NbSSe, sheet, 2L, θ = 180°, Se-over-hollow registry | PBE | density of states within about 0.2 eV of the Fermi energy: 0.874 states/eV per atom
NbNI, sheet, parallel-stacked bilayer, I on top of Nb | PBE+D3(BJ) | density of states within about 0.2 eV of the Fermi energy: 0.560 states/eV per atom | adhesion energy between the two layers: 0.496 J/m^2
TaS2, sheet, two layers, parallel, S over S | r2SCAN | density of states within about 0.2 eV of the Fermi energy: 0.515 states/eV per atom
TaSe2, sheet, 2L, θ = 180°, Se atop Se | LDA | density of states within about 0.2 eV of the Fermi energy: 0.818 states/eV per atom